Al4InP4Sb [I-4] was studied in r²SCAN, where its ΔHf equals -0.56 eV atom⁻¹.

Mo4ZnInC2 [P-6m2] was studied in GGA-PBEsol, where its elastic modulus C33 equals 290.9 GPa, its elastic modulus C44 equals 115.3 GPa, its VRH Poisson's ratio equals 0.273, its longitudinal acoustic velocity (polycrystalline average) equals 6.076 km s⁻¹, its transverse sound velocity vt of the polycrystalline aggregate equals 3.395 km s⁻¹ and its Debye temperature from elastic constants equals 471.0 K.

Tl2ZnGeS4 [I-42m] was studied in evGW0@PBEsol, where its theoretical lowest direct bandgap equals 1.604 eV.

Within HSEsol, Sr2ScTaO6 [P4/mmm] (constrained to the Ba2ScTaO6 lattice) is found to have a theoretical E_gap of 4.44 eV.

Within HSE, Co4ZrTaSi4 [Cmmm] ((001)-plane biaxial strain: +1.6%, cell clamped out of plane) is found to have a theoretical E_gap of 0.00 eV.

Ba2Sr3Pd [Immm] (under biaxial strain of -2.4% in the (001) plane) was studied in HSE, where its density of states within about 0.2 eV of the Fermi energy equals 0.764 states/eV per atom, its elastic strain energy equals 5.941 meV atom⁻¹ and its avg. in-plane stress (+ = tension) equals -0.781 GPa.

GaAl3PN2As [Pm] was studied in r2SCAN+D3(BJ), where its energy of mixing ΔE_mix (reference states: GaAl3N3As and GaAl3P3As, both in space group Pm) equals 12.23 meV atom⁻¹.

Within HSE, Sc8Zr2ZnHg [I4/mmm] is found to have a density of states within about 0.4 eV of the Fermi energy of 0.961 states/eV per atom and a frequency of the highest optical mode at Γ in the computed cell of 221.9 cm⁻¹.